DFT results

Task: estimate the r2SCAN result for the (10-10) face of Ca5Ir3O12 (calcium iridium oxide) in P-62m (O-terminated, with O and CaIr beneath).
Answer: shift of the outer O atoms toward the vacuum, relative to the slab midplane -0.18 Å

Q: What does HSE06 give for Ge on Al's site next to La on Al's site in α-Al2O3 in R-3c?
A: The binding energy of the complex (> 0 is attractive) for Fermi level at the valence band maximum is -0.30 eV, the binding energy of the complex (> 0 is attractive) for Fermi level in the middle of the gap is 0.32 eV and the binding energy of the complex (> 0 is attractive) for neutral pair from neutral constituents is 0.13 eV.